r2SCAN+rVV10 predicts that Ta2MoO8 (Cmm2) has a volume of 11.8 Å³ per atom.